DFT results

At the r²SCAN with HSE06's shift level, a-BN (atomic ratio B:N = 62:38, 2.147 g/cc) (remark: a learned potential made the glass; this method failed a lab check: refractive index) shows a refractive index (633 nm) of 2.396.
According to r²SCAN with HSE06's shift, a-SiCN0.5 (2.965 g/cc) (remark: a learned potential made the glass; this method failed a lab check: refractive index) has a refractive index (633 nm) of 2.773.
At the r²SCAN with HSE06's shift level, a-Zn17.2Ga11.9Ge11.9O58.9 (remark: a learned potential made the glass) shows a refractive index (633 nm) of 1.880.
At the r²SCAN with HSE06's shift level, amorphous Zn47Ge24Sn23In6 oxide (remark: a learned potential made the glass) shows a refractive index (633 nm) of 1.982.
According to r²SCAN with HSE06's shift, a-SiCN:H (24 at.% Si, 17 at.% C, 11 at.% N and 48 at.% H, 2.296 g/cc) (remark: a learned potential made the glass; this method failed a lab check: refractive index) has a refractive index (633 nm) of 2.144.
At the r²SCAN with HSE06's shift level, a-BCN:H (45 at.% B, 5 at.% C, 40 at.% N and 10 at.% H, 2.497 g/cc) (remark: a learned potential made the glass; this method failed a lab check: refractive index) shows a refractive index (633 nm) of 2.210.
According to r²SCAN with HSE06's shift, a-SiC:H (25 at.% Si, 35 at.% C and 40 at.% H, 2.067 g/cc) (remark: a learned potential made the glass; this method failed a lab check: refractive index) has a refractive index (633 nm) of 2.129.
According to r²SCAN with HSE06's shift, a-Si26.4La8.3O65.3 (remark: a learned potential made the glass) has a refractive index (633 nm) of 1.632.